Computed values

Crystal & Symmetry & Method & Result \\
\hline
CaMg2Hg3O6 & C2/m & DFT (r2SCAN) & formation energy -1.75 eV per atom \\
lithium hexafluoroplumbate & P321, #150 & DFT (r2SCAN) & theoretical smallest direct gap 4.146 eV \\